First-principles data

crystal	symmetry	system	method	remark	result
monoclinic HfO2	P21/c	In on Hf's site next to interstitial H, charge +1, spin 1/2, about C1 symmetry, nucleus: H with 1 O at 0.97 Å and 1 Hf at 2.40 Å, part of the defect, 2.88 Å from the atom with the most spin	HSE06	-	isotropic ¹H hyperfine coupling a -0.42 MHz; axial ¹H hyperfine coupling b (A∥ = a + 2b) 2.25 MHz; net spin on the atom (in its Voronoi cell) -0.001 electrons
diamond (carbon)	-	Mg–H complex (Mg_C–H_i), charge 0, spin 1/2, about Cs symmetry, nucleus: H with 1 C at 1.04 Å and 1 Mg at 1.56 Å, part of the defect, 2.41 Å from the atom with the most spin	PBEsol on HSE06 geometries	-	isotropic ¹H hyperfine coupling a -1.50 MHz; axial ¹H hyperfine coupling b (A∥ = a + 2b) -3.14 MHz; net spin on the atom (in its Voronoi cell) 0.014 electrons
diamond-cubic germanium	Fd-3m	C–H complex (C_Ge–H_i), at the measured lattice, charge 0, spin 1/2, about C3v symmetry, nucleus: H with 1 C at 1.11 Å, part of the defect, 2.17 Å from the atom with the most spin	HSE06	-	isotropic ¹H hyperfine coupling a -24.1 MHz; axial ¹H hyperfine coupling b (A∥ = a + 2b) 18.4 MHz; net spin on the atom (in its Voronoi cell) 0.137 electrons; net s spin on the atom (in its PAW sphere) -0.005 electrons; net p spin on the atom (in its PAW sphere) 0.010 electrons
alpha-quartz germania	-	F–H complex (F_O–H_i), charge +1, spin 1/2, about C1 symmetry, nucleus: H with 1 O at 0.99 Å, part of the defect, 2.47 Å from the atom with the most spin	HSE06	this charge is never the stable one	isotropic ¹H hyperfine coupling a 9.12 MHz; axial ¹H hyperfine coupling b (A∥ = a + 2b) 4.35 MHz; net spin on the atom (in its Voronoi cell) 0.009 electrons; net s spin on the atom (in its PAW sphere) 0.002 electrons; net p spin on the atom (in its PAW sphere) 0.001 electrons
anatase TiO2	I41/amd	Al on Ti's site next to interstitial H, charge +1, spin 1/2, about Cs symmetry, nucleus: H with 1 O at 0.98 Å, part of the defect, 3.83 Å from the atom with the most spin	HSE06	a lower, rearranged state exists	isotropic ¹H hyperfine coupling a -0.41 MHz; axial ¹H hyperfine coupling b (A∥ = a + 2b) 1.20 MHz; net spin on the atom (in its Voronoi cell) 0.000 electrons
zinc-blende gallium arsenide	-	S–H complex (S_As–H_i), charge +1, spin 1/2, about C3v symmetry, nucleus: H with 1 S at 1.60 Å and 1 Ga at 1.76 Å, part of the defect, 1.6 Å from the atom with the most spin	r2SCAN on HSE06 geometries	this charge is never the stable one	isotropic ¹H hyperfine coupling a 200 MHz; axial ¹H hyperfine coupling b (A∥ = a + 2b) 17.6 MHz; net spin on the atom (in its Voronoi cell) 0.235 electrons
beta-gallium(III) oxide	-	Be–H complex (Be_Ga–H_i), charge +1, spin 1/2, on the Ga site with 4 O at a mean 1.84 Å, about C1 symmetry, nucleus: H with 1 O at 0.97 Å, part of the defect, 3.14 Å from the atom with the most spin	HSE06	-	isotropic ¹H hyperfine coupling a -0.48 MHz; axial ¹H hyperfine coupling b (A∥ = a + 2b) 1.97 MHz; net spin on the atom (in its Voronoi cell) 0.001 electrons
HfSiO4 (hafnium silicate)	I4_1/amd	P–H complex (P_Si–H_i), charge -1, spin 1/2, about C1 symmetry, nucleus: H with 1 P at 1.40 Å, part of the defect, 1.4 Å from the atom with the most spin	r2SCAN on HSE06 geometries	this charge is never the stable one	isotropic ¹H hyperfine coupling a 90.6 MHz; axial ¹H hyperfine coupling b (A∥ = a + 2b) 7.08 MHz; net spin on the atom (in its Voronoi cell) 0.079 electrons
HfZrO4	Pc	Al on Zr's site next to interstitial H, polar orthorhombic phase, Hf and Zr in alternate (001) planes, charge -1, spin 1/2, about C1 symmetry, nucleus: H with 1 O at 0.98 Å and 1 Hf at 2.40 Å, part of the defect, 2.73 Å from the atom with the most spin	HSE06	this charge is never the stable one	isotropic ¹H hyperfine coupling a 17.7 MHz; axial ¹H hyperfine coupling b (A∥ = a + 2b) 2.06 MHz; net spin on the atom (in its Voronoi cell) 0.009 electrons; net s spin on the atom (in its PAW sphere) 0.004 electrons
zinc-blende gallium phosphide	F-43m	O–H complex (O_P–H_i), charge +1, spin 1/2, about Cs symmetry, nucleus: H with 1 O at 0.99 Å, part of the defect, 2.19 Å from the atom with the most spin	r2SCAN on HSE06 geometries	this charge is never the stable one	isotropic ¹H hyperfine coupling a -12.1 MHz; axial ¹H hyperfine coupling b (A∥ = a + 2b) 24.0 MHz; net spin on the atom (in its Voronoi cell) 0.235 electrons
BN (boron nitride)	F-43m	C–H complex (C_B–H_i), charge -1, spin 1/2, about Cs symmetry, nucleus: H with 1 C at 1.03 Å, part of the defect, 1.03 Å from the atom with the most spin	DD-PBE0 on HSE06 geometries	this charge is never the stable one	isotropic ¹H hyperfine coupling a -8.48 MHz; axial ¹H hyperfine coupling b (A∥ = a + 2b) 18.8 MHz; net spin on the atom (in its Voronoi cell) 0.012 electrons
cubic yttria	-	Hf–H complex (Hf_Y–H_i), charge +1, spin 1/2, on the Y site with 6 O at a mean 2.28 Å, about C1 symmetry, nucleus: H with 6 O at 2.38 to 2.59 Å and 4 Y at 2.41 to 2.49 Å, part of the defect and with the most spin	r2SCAN on HSE06 geometries	this charge is never the stable one	isotropic ¹H hyperfine coupling a 1091 MHz; axial ¹H hyperfine coupling b (A∥ = a + 2b) 1.08 MHz; net spin on the atom (in its Voronoi cell) 0.581 electrons
sapphire (aluminum oxide)	-	Zr–H complex (Zr_Al–H_i), charge +1, spin 1/2, about C1 symmetry, nucleus: H with 1 O at 1.59 Å and 1 Zr at 1.93 Å, part of the defect and with the most spin	PBEsol on HSE06 geometries	this charge is never the stable one	isotropic ¹H hyperfine coupling a 914 MHz; axial ¹H hyperfine coupling b (A∥ = a + 2b) 12.4 MHz; net spin on the atom (in its Voronoi cell) 0.489 electrons
A-lanthana	-	Al–H complex (Al_La–H_i), charge 0, spin 1/2, about C1 symmetry, nucleus: H with 1 O at 0.98 Å and 3 La at 2.69 to 2.92 Å, part of the defect, 2.69 Å from the atom with the most spin	HSE06	this charge is never the stable one; the cell is far too small for this state	isotropic ¹H hyperfine coupling a 0.23 MHz; axial ¹H hyperfine coupling b (A∥ = a + 2b) 0.80 MHz; net spin on the atom (in its Voronoi cell) 0.003 electrons